Simulation summary

the CH3CH(CH2)CH3-covered Al/Cu-terminated θ-CuAl2(101) surface (cell cross-section 1.41 nm^2) was studied in optB88-vdW//rev-vdW-DF2 (remark: not checked against measurements; the surface itself rearranges), where its mean energy of formation per adsorbate from CH4(g) and H2(g) at 5.0 per nm² equals 2.14 eV and its mean energy of formation per adsorbate from CH4(g) and H2(g) at 5.7 per nm² equals 2.50 eV.
an adlayer of NiCp on Al-terminated Ni2Al3(10-11) (cell cross-section 1.93 nm^2) was studied in r2SCAN+rVV10//rev-vdW-DF2 (remark: not checked against measurements), where its E_f per adsorbate at 3.6 nm⁻² (average, referenced to Ni(s), CH4(g) and H2(g)) equals 4.71 eV and its E_f per adsorbate at 4.7 nm⁻² (average, referenced to Ni(s), CH4(g) and H2(g)) equals 5.36 eV.
Ni/NiAl(100) adlayer system with atomic Ni on the Al termination (cell cross-section 1.0 nm^2) was studied in RPBE//rev-vdW-DF2 (remark: not checked against measurements; lies above a mixture of thinner and denser layers in rev-vdW-DF2), where its adsorbate formation energy averaged over the layer, 14.1 nm⁻², taking Ni(s) as the zero of energy for Ni equals -0.28 eV and its adsorbate formation energy averaged over the layer, 16.1 nm⁻², taking Ni(s) as the zero of energy for Ni equals -0.21 eV.
Within RPBE//rev-vdW-DF2, an adlayer of NH on Al/Cu-terminated η2-CuAl(001) (axes b < c < a) (1.23 nm² cell) (remark: not checked against measurements; the surface itself rearranges; may be far too high, as forms that rebuild the surface were set aside) is found to have a mean energy of formation per adsorbate from NH3(g) and H2(g) at 10.6 per nm² of -0.13 eV.
Within rev-vdW-DF2, a layer of Br atoms on the Al-terminated (110) facet of D0₂₃-type ZrAl3 (cell cross-section 1.47 nm^2) (remark: not checked against measurements) is found to have a mean formation energy per adsorbate at 9.5 per nm², against Br2(g) of -1.75 eV and a mean formation energy per adsorbate at 10.2 per nm², against Br2(g) of -1.69 eV.
Within rev-vdW-DF2, an adlayer of RuCp on Al/Ru-terminated RuAl(110) (cell cross-section 1.01 nm^2) (remark: not checked against measurements; a forced packing, past saturation) is found to have an E_f per adsorbate at 4.9 nm⁻² (average, referenced to Ru(s), CH4(g) and H2(g)) of 6.05 eV.
SiH* on Si/Ti-terminated Ti5Si3(0001) (cell cross-section 1.44 nm^2) was studied in RPBE//rev-vdW-DF2 (remark: not checked against measurements; the program warned about an electronic state), where its mean energy of formation per adsorbate from SiH4(g) and H2(g) at 0.7 per nm² equals -0.44 eV, its mean energy of formation per adsorbate from SiH4(g) and H2(g) at 4.2 per nm² equals -0.44 eV and its mean energy of formation per adsorbate from SiH4(g) and H2(g) at 13.9 per nm² equals -0.03 eV.
Within optB88-vdW//rev-vdW-DF2, an adlayer of NiCp on Ni/Si-terminated NiSi(010) (axes b < a < c) (cell cross-section 1.73 nm^2) (remark: not checked against measurements; a forced packing, past saturation) is found to have an E_f per adsorbate at 4.6 nm⁻² (average, referenced to Ni(s), CH4(g) and H2(g)) of 5.26 eV and an E_f per adsorbate at 5.2 nm⁻² (average, referenced to Ni(s), CH4(g) and H2(g)) of 5.71 eV.
CH3O overlayer on Rh(100) (cell cross-section 1.16 nm^2) was studied in r2SCAN+rVV10//rev-vdW-DF2, where its average formation energy per adsorbate at a coverage of 8.6 nm⁻², relative to gas-phase CH4, H2O and H2 equals 0.86 eV and its average formation energy per adsorbate at a coverage of 10.3 nm⁻², relative to gas-phase CH4, H2O and H2 equals 1.09 eV.